{"compound": "In-Ga-Zn oxide (amorphous, 3:2:1 metal atomic ratio)", "system": "In atom (bonded to 6 O at 2.11 to 2.28 Å) (the higher in coupling of 2 such), no defects, quench #5", "method": "r²SCAN with semicore states", "remark": "such values missed their lab check, which had only other elements; a learned potential made the glass", "¹¹⁵In nuclear quadrupole coupling constant (C_Q) [MHz]": 181}
{"compound": "amorphous In-Ga-Zn oxide (In:Ga:Zn = 3:1:2)", "system": "In atom (with a share of the trapped electrons; neighbours O at 2.15, 2.17, 2.23 and 2.23 Å; nearest metal In at 2.78 Å; 4.21 Å from the defect) at interstitial H (charge -1; as a hydroxyl; nearest metals Ga at 2.3 Å, Zn at 2.5 Å, In at 2.6 Å, In at 2.8 Å and Zn at 2.8 Å)", "method": "HSE06 on r²SCAN geometries", "remark": "such values missed their lab check, which had only other elements; a learned potential made the glass; it may ionize in a larger cell; metals trap two of the electrons, and in HSE06 such forms are almost never as stable as charge +1", "¹¹⁵In nuclear quadrupole coupling constant (C_Q) [MHz]": -249, "asymmetry parameter η of the electric field gradient tensor": 0.58}
{"compound": "amorphous In-Zn oxide (In:Zn = 5:1)", "system": "In atom (bonded to 5 O; to 6 O without the defect; 2.63 Å from the defect) at an O vacancy (charge +2; the missing O was bonded to 3 In; nearest metals In at 2.5 Å, In at 2.6 Å, In at 2.6 Å, In at 3.4 Å and In at 3.4 Å)", "method": "LAK on r²SCAN geometries", "remark": "such values missed their lab check, which had only other elements; a learned potential made the glass", "¹¹⁵In nuclear quadrupole coupling constant (C_Q) [MHz]": 375}
{"compound": "In-Ga-Zn oxide (amorphous, 3:1:1 metal atomic ratio)", "system": "In atom (bonded to 5 O; to 6 O without the defect; 2.36 Å from the defect) at an O vacancy (charge 0; the missing O was bonded to 2 In and 2 Zn; nearest metals Zn at 1.4 Å, Zn at 1.5 Å, In at 2.4 Å, In at 2.6 Å and Zn at 3.6 Å)", "method": "LAK on r²SCAN geometries", "remark": "such values missed their lab check, which had only other elements; a learned potential made the glass", "¹¹⁵In nuclear quadrupole coupling constant (C_Q) [MHz]": -219}
{"compound": "In-Ga-Zn oxide (amorphous, 10:1:1 metal atomic ratio)", "system": "In atom (bonded to 6 O; 2.64 Å from the defect) at interstitial H (charge +1; as a hydroxyl; nearest metals In at 2.4 Å, In at 2.6 Å, In at 2.7 Å, In at 2.8 Å and In at 3.1 Å)", "method": "LAK on r²SCAN geometries", "remark": "such values missed their lab check, which had only other elements; a learned potential made the glass", "¹¹⁵In nuclear quadrupole coupling constant (C_Q) [MHz]": 181}
{"compound": "amorphous ternary oxide containing indium and gallium in a mole ratio of 2 to 1", "system": "In atom (bonded to 6 O at 2.13 to 2.32 Å), no defects, quench #5", "method": "LAK on r²SCAN geometries", "remark": "such values missed their lab check, which had only other elements; a learned potential made the glass", "¹¹⁵In nuclear quadrupole coupling constant (C_Q) [MHz]": 265}
{"compound": "amorphous ternary oxide containing indium and gallium in a mole ratio of 3 to 1", "system": "In atom (bonded to 5 O; 3.08 Å from the defect) at interstitial H (charge -1; as a hydroxyl; nearest metals Ga at 2.3 Å, In at 2.7 Å, In at 2.8 Å, In at 2.9 Å and In at 3.1 Å)", "method": "LAK on r²SCAN geometries", "remark": "such values missed their lab check, which had only other elements; a learned potential made the glass; metals trap two of the electrons, and in HSE06 such forms are almost never as stable as charge +1; includes a lasting rearrangement of the glass", "¹¹⁵In nuclear quadrupole coupling constant (C_Q) [MHz]": -312}
{"compound": "amorphous ternary oxide containing indium and zinc in a mole ratio of 2 to 1", "system": "In atom (bonded to 6 O at 2.05 to 2.28 Å), no defects, quench #6", "method": "LAK on r²SCAN geometries", "remark": "such values missed their lab check, which had only other elements; a learned potential made the glass", "¹¹⁵In nuclear quadrupole coupling constant (C_Q) [MHz]": -245}